monoclinic AgTl2CrCl6(010) surface in C2/m (10.3 Å thick layer) was studied in HISS, where its net spin moment equals 0.30 μB/atom. rhombohedral Fe2Co2Ni(11-20) surface in R3m (3.7 Å thick layer) was studied in r2SCAN, where its net spin moment equals 2.16 μB/atom. The (100) surface of SmScO3 in Pnma (5.7 Å film) was studied in HISS, where its net spin moment equals 1.00 μB/atom. tetragonal Co3Ga2(110) surface in P4/mmm (5.9 Å thick layer) was studied in PBEsol, where its net spin moment equals 0.51 μB/atom. Within r2SCAN, tetragonal Co5Pt4Ni4(101) surface in I4/m (10.2 Å thick layer) is found to have a net spin moment of 1.14 μB/atom. The (010) surface of Nb2Co3Ag in Ama2 (4.1 Å film) was studied in HSE06, where its net spin moment equals 0.99 μB/atom. Within r2SCAN, rhombohedral CoPtNiAl(11-20) surface in R3m (5.4 Å thick layer) is found to have a net spin moment of 0.61 μB/atom. Within PBEsol, TaNbMnRu3 in I4/mmm is found to have a net spin moment of 0.73 μB/atom.